AlRuO$_{4}$ (I4$_{1}$md) was studied in DFT-HSE06, where its calculated band gap equals 1.48 eV.

Within r2SCAN+rVV10, MgSc$_{2}$ZrSe$_{6}$ (C2) (spin-paired calculation) is found to have a calculated band gap of 0.87 eV.

Within DFT-HSE06, YMgAsSe (Pmmn) is found to have a calculated band gap of 1.04 eV.

Within r2SCAN+U, Cu9Ta10F60 (I4/m) is found to have a calculated band gap of 0.44 eV.

Within DFT-HSE06, TiMo$_{2}$N$_{4}$ (Pnnm) is found to have a calculated band gap of 0.00 eV.

Within r2SCAN+rVV10, BiGaO$_{2}$ (P2$_{1}$) is found to have a calculated band gap of 0.00 eV.

G-La$_{2}$Si$_{2}$O$_{7}$ was studied in DFT-HSE06, where its calculated band gap equals 6.94 eV.

Within DFT-HSE06, PbRu$_{2}$O$_{6}$ (P-31m) is found to have a calculated band gap of 1.51 eV.

Within DFT-HSE06, Al$_{2}$AsP (P-4m2) is found to have a calculated band gap of 1.91 eV.

HfRuTaO$_{7}$ (P2$_{1}$/c) was studied in r2SCAN+rVV10, where its calculated band gap equals 0.50 eV.

MnFeF$_{6}$ (P-3) was studied in DFT-HSE06, where its calculated band gap equals 3.29 eV.

NaCl-type CdS was studied in DFT-HSE06, where its calculated band gap equals 1.24 eV. In the lab, CdS (hexagonal, P63mc) shows a band gap of 2.42 eV.